Calculated properties

GGA-PBE predicts that SnSeS (Imma) has an E_mix (ref. SnS₂ and SnSe₂, both Fd3̄m) of 3.518 meV/atom.
PET-OMAD-S (machine-learned potential) gives Sn2SeS3 (R-3m) an E_mix (ref. SnS₂ and SnSe₂, both Fd3̄m) of 3.485 meV/atom.
PW91 gives Sn2Se3S (R-3m) (remark: doubtful: it includes the strain energy of another functional's geometry) an E_mix (ref. SnS₂ and SnSe₂, both Fd3̄m) of 2.383 meV/atom.
GGA-PBE gives ordered SnSe₁.₇₅S₀.₂₅ (R3m) an E_mix (ref. SnS₂ and SnSe₂, both Fd3̄m) of 2.340 meV/atom.